According to r²SCAN, AuNb3Zn in P213 has a computed band gap of 0.0 eV.
According to r²SCAN, Nb3BN in Cmcm has an electrical resistivity of a square nanowire 8 nm wide at 300 K (r2SCAN) of 30.1 uOhm cm.
According to r²SCAN, AgS in P-6m2 has a ρ_calc of 5.24 g cm⁻³, an E_compound − E_competing phases of 44 meV per atom, a cohesive energy of 2.97 eV atom⁻¹ and an electronic density of states at the Fermi level N(E_F) of 0.31 per eV per atom.
At the r2SCAN+rVV10 level, HfGeAs2Te6 in Cm (no spin) shows a formation energy from the elements of -0.3 eV atom⁻¹.
At the r²SCAN level, RbAgCd4As2 in R-3m shows a cell volume per atom of 27 A^3/atom.
According to PBEsol, B4ScV in P6/mmm has a room-temperature resistivity of 10 uOhm cm.
According to PBEsol, CIrY in P213 has a logarithmic average phonon frequency ω_log of 22.7 meV, a clean-limit London penetration depth of 94 nm, a superconducting coherence length in the clean limit of 211 nm, a superconducting gap variation over the Fermi surface of 22 % and a λ⟨ω²⟩ of 648 meV².
At the PBEsol, Reuss's bound at 300 K level, LiSmHoAl in F-43m shows a PBEsol Reuss bulk modulus K_R at 300 K of 48 GPa.
According to PBE, Cu2Ge2Li5 in P-3m1 (wavelength: 633, thickness: 10) has a smallest eigenvalue of the plasma frequency tensor of 1.74 eV, a spectral width of the transparent region above the lowest plasmon frequency of 0.00 eV, a reflectance (633 nm) of 61 %, a −Re(ε)/Im(ε) at a wavelength of 633 nm of 0.53, a lightness L* of 72 and an a* (redness/greenness) of 11.
According to linear response in r2SCAN, Be3Cu in I4/mmm has a λ_ep of 0.36.
According to r2SCAN, harmonic, ordered IrGe0.5Si0.5 in Pmc21 has a r2SCAN wavenumber of the lowest Γ-point optical phonon (negative when imaginary) of 71 cm-1, an ω_max(Γ) (r2SCAN, no LO-TO splitting) of 389 cm-1, a lowest r2SCAN phonon frequency at zone-boundary points q = G/2 (negative if imaginary) of 20 cm-1, a frequency of the most unstable phonon mode from r2SCAN (negative, or 0 if all modes are stable) of 0 cm-1, a highest lattice vibrational frequency from the r2SCAN meta-GGA of 393 cm-1 and an average phonon frequency (r2SCAN) of 188 cm-1.
At the HSE06 level, C2CaN2S2 in C2/m shows a computed E_g (direct) of 4.12 eV.